First-principles data

Q: What does transition-state theory on r²SCAN+rVV10 with rev-vdW-DF2's prefactor give for a single Ni atom adsorbed on the pristine β-Mo2N(001) surface (remark: this method missed its lab check on barriers; the slab's magnetism may be an artefact)?
A: The Γ_hop per path in the second easiest direction at 25 °C is 1.3e-05 s⁻¹, the Γ_hop per path in the second easiest direction at 100 °C is 0.037 s⁻¹, the Γ_hop per path in the second easiest direction at 250 °C is 300 s⁻¹ and the Γ_hop per path in the second easiest direction at 400 °C is 45000 s⁻¹.

Q: What does transition-state theory on rev-vdW-DF2//r²SCAN+rVV10 give for the etch step (*O)2SiF2 + COF2(g) → (*O)SiF3 + *OCOF (COF2 breaking the Si-O back bond; once the site has reacted with 1 HF) on amorphous SiO2 with a surface F coverage of 4.1 nm⁻² (Si site with initial bond lengths Si-F 1.56, 1.57 Å and Si-O 1.60, 1.60 Å, breaking the 1.60 Å bond, 1.45 nm² cell) (remark: r2SCAN+rVV10 missed its lab check on barriers; one patch of a glass that a learned potential made; one site of one small amorphous model; the surface is metastable, as it has a lower form)?
A: The base-10 logarithm of the reaction rate in s⁻¹ per unoccupied site, starting from the gaseous reactant at 1 Torr and 25 °C is -23.9, the base-10 logarithm of the reaction rate in s⁻¹ per unoccupied site, starting from the gaseous reactant at 1 Torr and 250 °C is -13.5, the base-10 logarithm of the reaction rate in s⁻¹ per unoccupied site, starting from the gaseous reactant at 1 Torr and 600 °C is -7.8, the decadic logarithm of the barrier-crossing rate constant in s⁻¹ from the adsorbed state at 25 °C is -18.3, the decadic logarithm of the barrier-crossing rate constant in s⁻¹ from the adsorbed state at 250 °C is -5.7 and the decadic logarithm of the barrier-crossing rate constant in s⁻¹ from the adsorbed state at 600 °C is 1.0.

Task: estimate the PBEsol ΔSCF on r²SCAN geometries result for a N substitutional on O neighboring a Ge substitutional on Zr in baddeleyite (O2Zr) (charge +3, on the O site with 3 Zr at 2.05 to 2.16 Å, atom: Ge with 4 O at 1.82 to 1.90 Å and 1 N at 1.89 Å, part of the defect) (remark: such values missed their lab check).
Answer: Ge 2p XPS chemical shift vs. Ge on the Zr site (q = 0) 0.66 eV

Q: What does LAK on r²SCAN geometries give for an O atom (bonded to 2 Ga and 1 Zn; 3.80 Å from the defect) at an O vacancy (charge +2; the missing O was bonded to 2 Ga and 1 Zn; nearest metals Ga at 1.9 Å, Zn at 2.3 Å, Ga at 2.6 Å, Zn at 3.2 Å and Zn at 3.2 Å) in amorphous indium gallium zinc oxide with an atomic ratio of In:Ga:Zn = 1:2:1 (remark: such values missed their lab check; a learned potential made the glass)?
A: The ¹⁷O quadrupole coupling constant (C_Q) is 4.31 MHz.